Computed values

crystal; symmetry; case; functional; remark; surface formation energy [J/m^2]; experimental value
PtRh(101) slab; #123; 15.8 Å thick film; DFT (PBE); -; 1.74; -
CuAu-type BiLi(110) slab; -; 7.1 Å thick film; WC; doubtful: it includes the strain energy of another functional's geometry; 0.48; -
AlGaO₃(0001) slab; #148; 4.5 Å thick film; DFT (PBE); -; 1.00; -
Sn₄PbSe₅(110) slab; #139; 12.0 Å thick film; PET-MAD-S 1.6 (machine-learned potential); -; 0.13; -
BiRbO₂(001) slab; #15; 12.6 Å thick film; DFT (PBEsol); doubtful: it includes the strain energy of another functional's geometry; 0.38; -
rocksalt ScP(110) slab; -; 11.3 Å thick film; DFT-LDA; doubtful: it includes the strain energy of another functional's geometry; 1.82; -
AlInAsSb(112̄0) slab; #156; 6.4 Å thick film; DFT (PBEsol); doubtful: it includes the strain energy of another functional's geometry; 0.44; -
Fe2Ni; P-3m1; (10-10) surface, 10.5 Å film; EAM (force field); -; 1.77; -
pyrite-type ZnSe₂(110) slab; -; 6.6 Å thick film; PBE+D3(BJ); doubtful: it includes the strain energy of another functional's geometry; 0.66; -
Al₂Ga₃As₂Sb₃(112̄0) slab; #160; 8.5 Å thick film; PET-MAD-S 1.6 (machine-learned potential); -; 0.62; -
MoTiC(112̄0) slab; #156; 4.5 Å thick film; DFT (PBE); -; 2.93; -
AcH₂(111) slab; #225; 10.1 Å thick film; DFT (PBEsol); -; 0.65; -
GeSi4C; P3m1; (11-20) surface, 3.6 Å film; PET-OMAD-S (machine-learned potential); -; 0.81; -
HgCd₅S₆(010) slab; #8; 6.3 Å thick film; Stillinger-Weber (force field); -; 0.92; -
Cu₄Ni(100) slab; #12; 7.1 Å thick film; MACE-MPA-0 (machine-learned potential); -; 1.63; -
AlGaZn(0001) slab; #166; 13.8 Å thick film; PET-OMAD-S (machine-learned potential); -; 0.63; -
vacancy-ordered double perovskite SnCs₂I₆(111) slab; -; 7.0 Å thick film; SevenNet-l3i5+D3(BJ) (machine-learned potential); -; 0.11; -
TiWSi4; F222; (110) surface, 6.0 Å film; DFT-LDA; -; 2.76; -
Cu2InAlO4; C2/m; (010) surface, 4.6 Å film; MACE-MPA-0+D3(BJ) (machine-learned potential); -; 1.24; -
Ga₂Zr(010) slab; #65; 6.5 Å thick film; DFT (PBEsol); doubtful: it includes the strain energy of another functional's geometry; 1.38; -
HfTiCN(112̄0) slab; #160; 6.3 Å thick film; r2SCAN meta-GGA; -; 3.27; -
Cu(110) slab; -; 7.5 Å thick film; LDA (VWN); doubtful: it includes the strain energy of another functional's geometry; 2.12; Cu (Fm-3m): mean surface energy = 1.72 J/m² (polycrystal)
Li2Zn; R3m; (11-20) surface, 7.1 Å film; PBE+D4; -; 0.57; -
Fe(001) slab; #225; 8.5 Å thick film; DFT (PBEsol); doubtful; 3.88; Fe (δ, Im-3m): mean surface energy = 2.22 J/m² (high temperature, printed temperature unit doubtful)
O3-NaCoO2; R-3m; (11-20) surface, 8.8 Å film; MACE-MPA-0 (machine-learned potential); -; 0.97; -
Al₂Ga₂As₃Sb(112̄0) slab; #160; 6.1 Å thick film; DFT (PBEsol); -; 0.71; -
matlockite-type SrFBr; P4/nmm; (100) surface, 10.5 Å film; revPBE; doubtful: it includes the strain energy of another functional's geometry; 0.27; -
NiCoSi₂(010) slab; #26; 17.5 Å thick film; PET-OMAD-S (machine-learned potential); -; 3.29; -
Al₉NbTa₂(100) slab; #12; 13.6 Å thick film; PET-OMat-S (machine-learned potential); -; 1.63; -
Sn₂AuNi(112̄0) slab; #164; 12.5 Å thick film; r2SCAN meta-GGA; doubtful: it includes the strain energy of another functional's geometry; 1.00; -
BiIn(001) slab; #129; 19.5 Å thick film; PET-OMAD-S (machine-learned potential); -; 0.25; -
wurtzite ZnO; P63mc; (10-10) surface, 5.6 Å film; PET-OMAD-S+D3(BJ) (machine-learned potential); -; 1.24; -